1. cubic BeTe in F-43m, #216: DD-PBE0 computed band gap 2.74 eV [experiment: band gap = 2.8 eV (indirect)]
2. monoclinic InAu2Bi in Pm, #6, at 8 GPa: HSE12s+SOC computed band gap 0.00 eV
3. MgCuGa in P-62m, on the lattice of MgCuAl: DFT-HSE06 computed band gap 0.00 eV
4. cubic Ba2LaFeO6 in Fm-3m, #225, on the lattice of Ba2ScFeO6: r²SCAN-L computed band gap 0.68 eV